Simulation summary

compound & symmetry & theory & V/N [Å3/atom] \\
\hline
trigonal HfZrPtS$_6$ & P3m1 & r²SCAN+D3(BJ) & 21.2 \\